With DFT (r2SCAN), we obtain for a Ga atom (bonded to 4 O; 3.84 Å from the defect) at an O vacancy (charge 0; the missing O was bonded to 2 Ga and 2 Zn; nearest metals Ga at 1.6 Å, Ga at 1.7 Å, Zn at 2.6 Å, Zn at 2.8 Å and Zn at 3.3 Å) in amorphous ternary oxide containing gallium and zinc in a mole ratio of 1 to 2 (remark: not checked against measurements; a learned potential made the glass; includes a lasting rearrangement of the glass; with the core hole its sign may differ) an initial-state contribution to the Ga 1s binding energy shift from the average over Ga atoms in the defect-free film of -0.34 eV and an initial-state contribution to the Ga 1s binding energy shift, referenced to the same atom with no defect present of -0.44 eV.
With DFT (r2SCAN), we obtain for a Ga atom (bonded to 4 O; 3.90 Å from the defect) at an O vacancy holding one H (charge +1; as H on metal; the missing O was bonded to 1 In and 2 Ga; nearest metals Ga at 1.8 Å, Ga at 1.8 Å, In at 2.2 Å, Zn at 3.4 Å and In at 3.4 Å) in underdense amorphous InGaZnO₄ of density 5.53 g/cm³ (remark: not checked against measurements; a learned potential made the glass; without the cell's charged background, about 0.2 eV higher per unit of positive charge; with the core hole its sign may differ) an initial-state contribution to the Ga 1s binding energy shift from the average over Ga atoms in the defect-free film of -0.25 eV and an initial-state contribution to the Ga 1s binding energy shift, referenced to the same atom with no defect present of 0.00 eV.
Calculations on a Ga atom (bonded to 4 O; 3.14 Å from the defect) at an O vacancy holding one H (charge -1; as H on metal; the missing O was bonded to 2 Ga and 1 Zn; nearest metals Ga at 1.8 Å, Zn at 1.9 Å, Ga at 2.7 Å, Ga at 3.1 Å and Ga at 3.4 Å) in amorphous 1:1:4 indium-gallium-zinc oxide with DFT (r2SCAN) (remark: not checked against measurements; a learned potential made the glass; it may ionize in a larger cell; metals trap two of the electrons, and in HSE06 such forms are almost never as stable as charge +1; without the cell's charged background, about 0.2 eV higher per unit of positive charge; with the core hole its sign may differ) yield an initial-state contribution to the Ga 1s binding energy shift from the average over Ga atoms in the defect-free film of -0.12 eV and an initial-state contribution to the Ga 1s binding energy shift, referenced to the same atom with no defect present of 0.07 eV.
Calculations on a Ga atom (bonded to 4 O; 1.87 Å from the defect) at an O vacancy (charge +2; the missing O was bonded to 1 In and 2 Ga; nearest metals Ga at 1.9 Å, In at 2.5 Å, Ga at 2.7 Å, In at 3.4 Å and Ga at 3.5 Å) in amorphous ternary oxide containing indium and gallium in a mole ratio of 1 to 1 with DFT (r2SCAN) (remark: not checked against measurements; a learned potential made the glass; includes a lasting rearrangement of the glass; without the cell's charged background, about 0.2 eV higher per unit of positive charge; with the core hole its sign may differ) yield an initial-state contribution to the Ga 1s binding energy shift from the average over Ga atoms in the defect-free film of -0.13 eV and an initial-state contribution to the Ga 1s binding energy shift, referenced to the same atom with no defect present of -0.37 eV.